Task: estimate the r2SCAN+rVV10 result for LaNdMn2As2Te2 (Pmm2) (remark: 4f moments left out).
Answer: magnetic moment 0.00 μB per atom

Task: estimate the r2SCAN+U result for monoclinic Li$_8$Mn$_3$Sn$_4$O$_{15}$ (Cm).
Answer: formation energy -2.07 eV per atom